Calculated properties

* Hf2ZrS6 (C2/m), +1.5% biaxial strain in the (001) plane: PBE+D3(BJ) harmonic mean of the directional hole effective masses 0.671 m_e, elastic strain energy 4.726 meV per atom, direction-averaged in-plane stress σip (positive for tension) 2.375 GPa
* tetragonal ScAlN2 (No. 123), under biaxial strain of -0.8% in the (110) plane: WC harmonic mean of the directional hole effective masses 0.275 m_e